Calculations on Fe substituting for Mn in YMn6Sn6 (P6/mmm) (1 in 18) with r2SCAN+rVV10 yield an electronic DOS in a window of about ±0.4 eV centered on the Fermi energy of 0.624 states/eV per atom, a spin polarization P close to the Fermi level of -40.20 %, a total spin magnetic moment of the cell of 61.16 μB and a max. atomic spin moment m_s of 3.811 μB.